| Compound | Space group | Case | Theory | Remark | γ_surf [J m-2] |
|---|---|---|---|---|---|
| monoclinic MgZnGa | C2/m, monoclinic | (010)-oriented surface, 8.5 Å slab | PET-MAD-S 1.6 (machine-learned potential) | - | 0.93 |
| orthorhombic Pb2CdS3 | Immm, orthorhombic | (001)-oriented surface, 6.1 Å slab | DFT-PBEsol | - | 0.60 |
| trigonal IrRhCoCu | P3m1, trigonal | (11-20)-oriented surface, 7.9 Å slab | PET-OMat-S (machine-learned potential) | - | 2.29 |
| monoclinic La2AgF8 | C2/m, monoclinic | (010)-oriented surface, 16.9 Å slab | WC | doubtful: it includes the strain energy of another functional's geometry | 0.49 |
| orthorhombic Zr2ZnIn | Pmmm, orthorhombic | (110)-oriented surface, 5.0 Å slab | DFT-PBEsol | - | 1.60 |
| cubic Ti6CSb2 | Fm-3m, cubic | (101)-oriented surface, 14.3 Å slab | PET-OMat-S (machine-learned potential) | - | 1.25 |
| Sc3VRu4 | P4/mmm | (110) surface, 10.9 Å film | GAM | doubtful: it includes the strain energy of another functional's geometry | 2.13 |
| orthorhombic LiO3 (lithium ozonide) | Imm2, orthorhombic | (010)-oriented surface, 7.5 Å slab | DFT-PBEsol | - | 0.48 |